Calculated properties

DFT (r2SCAN) predicts that Ca8Pd2Zn (space group Cm, monoclinic) (remark: elastically unstable) has a ρ of 2.86 g/cm³.
DFT (r2SCAN) predicts that ZrTiAg4 (space group P4/mmm, tetragonal) has a ħω_p (intraband, unscreened) of 2.85 eV, a minimum Drude plasma frequency over polarization directions of 2.20 eV, an energy of the lowest plasmon mode of 10.68 eV, a plasmonic quality factor −ε_1/ε_2 at 633 nm of 0.10, an absorptance averaged over the solar spectrum in the opaque limit of 46 % and a visible light transmission (VLT) through a 10 nm film of 29 %.